Li1 S3 Sb1 Sr1 (P2₁/c), (010) surface plane, t_film = 12.4 Å / HSE06@PBE / EA 3.58 eV
anti-rutile Ti₂N, (001) surface plane, t_film = 7.6 Å / GGA-PBE / D(E) averaged from about 0.2 eV below to about 0.2 eV above EF 0.970 states/eV per atom
Cd10 S1 Se8 Te1 (C222) / GGA-PBE / calculated density 5.300 g cm⁻³ / mean NN distance 2.666 Å / a 6.219 Å / unit-cell parameter b 31.04 Å / c-axis lattice parameter 6.218 Å / Te–neighbour distance averaged over the 4 closest atoms 2.824 Å
antifluorite Na₂Se (Fm3̄m), (110) surface plane, t_film = 19.3 Å / GGA-PBE / EA 2.70 eV
C1 Hf1 N1 Zr1 (R3m), (112̄0) surface plane, t_film = 9.7 Å / GGA-PBEsol / surface energy 3.40 J m-2
ZrSnS4 (P2/m), P substituting for S (next to 2 Sn and 1 Zr), 6.25% P / PBE+D3(BJ) / a 5.630 Å / unit-cell parameter b 3.641 Å / c-axis lattice parameter 6.517 Å / ⟨d⟩ from the doped site to its 3 NNs 2.640 Å / volumetric strain based on volume per atom -0.043 %
Sb2Se3 (Pnma), sheet, 1 layer / PBE+D3 / cleaving energy 0.42 J m-2
As4 Ga1 In4 P1 (I4̄m2), (100) surface plane, t_film = 4.2 Å / AM05 / ionisation energy 4.99 eV
Bi2 O2 Se1 (I4/mmm), (101) surface plane, t_film = 3.7 Å / HSE06@PBE / EA 3.30 eV
TiGePTe2 (R3m), sheet, 1 layer / r2SCAN+D3(BJ)-ATM / D(E) averaged from about 0.2 eV below to about 0.2 eV above EF 0.382 states/eV per atom
MgZnCl4 (C2/m), sheet, 2 layers / PBE+D3(BJ) / cleaving energy 0.21 J m-2
ScAlO3 (R3c), Co substituting for Al, 25% Co / GGA-PBE / a 5.113 Å / c-axis lattice parameter 13.32 Å / ⟨d⟩ from the doped site to its 6 NNs 1.958 Å / volumetric strain based on volume per atom 0.013 %
Hf1 O8 Sn3 (Pmmm), point defect Fe_{Sn} (site 2 of 3), 1 out of 6 / GGA-PBEsol (remark: doubtful: the moment doesn't fit the electron count, so bands are partly filled on this k-mesh) / computed max. energy gap near EF 0.297 eV / computed E_gap (HOMO-LUMO) 0.000 eV
Al1 Ga2 N1 P2 (Cm), (010) surface plane, t_film = 3.7 Å / PBE0@PBE / ionisation energy 6.75 eV
Al2 O3 (R3̄), point defect P_{O}, 1 out of 24 / r²SCAN (remark: doubtful) / substitutional energy 9.57 eV
Mn1 Sb2 Ti1 (P3̄m1), (112̄0) surface plane, t_film = 8.0 Å / DFT-LDA / net magnetization 0.96 μ_B/atom